r2SCAN molecular dynamics gives the recoil ejection of SiF from the surface of bare p(2×2) buckled-dimer (100) surface of silicon modified by adding 6.8 fluorine atoms per square nanometer (1.18 nm² cell, 0 K, one simulation of a 8.498 eV kick along the outward normal to the whole SiF unit, which is anchored by 3 Si-Si bonds and whose Si sits 1.51 Å below the top atom) an outward normal displacement Δz of SiF at 9 fs of 0.52 Å, an outward normal displacement Δz of SiF at 18.84 fs of 1.03 Å, an outward normal displacement Δz of SiF at 30.67 fs of 1.52 Å, an outward normal displacement Δz of SiF at 45.37 fs of 2.03 Å, an outward normal displacement Δz of SiF at 61.06 fs of 2.51 Å and an outward normal displacement Δz of SiF at 80.8 fs of 3.04 Å.